Computed values

We ran MACE-MPA-0 (machine-learned potential) on Ti2Si3C5 (space group R3m, No. 160) and found that its min. optical phonon freq. at Γ (imag. as negative) is 84.98 cm⁻¹.
When AlPb2VO6 (space group Amm2, No. 38) is calculated with PET-MAD-S 1.6 (machine-learned potential), the min. optical phonon freq. at Γ (imag. as negative) is 50.36 cm⁻¹.